Calculated properties

According to r2SCAN+U, BaNiO6SrW [F-43m] has a shear modulus of 81 GPa and a modulus of elasticity of 205 GPa.
According to r²SCAN, ThSi2-type Si2Y [I41/amd] has a shear modulus of 20 GPa and a modulus of elasticity of 56 GPa.
At the r²SCAN level, CoO6Y3 [Cmc21] shows a shear modulus of 60 GPa and a modulus of elasticity of 158 GPa.
According to r²SCAN, Ga2In6O8Pt [Fm-3m] has a shear modulus of 59 GPa and a modulus of elasticity of 157 GPa.
According to GGA-PBEsol, Co2In4Sc3 [P-6] has a shear modulus of 49 GPa and a modulus of elasticity of 125 GPa.
At the r²SCAN level, La2O2Te [I4/mmm] shows a shear modulus of 36 GPa and a modulus of elasticity of 92 GPa.
At the r2SCAN+rVV10 level, In6Se7 [P21/m] shows a shear modulus of 21 GPa and a modulus of elasticity of 55 GPa.
At the r²SCAN level, CuHg2InS4 [I-42m] shows a shear modulus of 20 GPa and a modulus of elasticity of 53 GPa.